Calculated properties

The (110) surface plane of Li2PdAl intermetallic in F-43m, no. 216 (slab thickness = 8.6 Å) was studied in DFT-PBE, where its mean nearest-neighbour distance equals 2.555 angstrom, its slab thickness between the outermost nuclei equals 6.774 angstrom and its shortest interatomic contact equals 2.478 angstrom.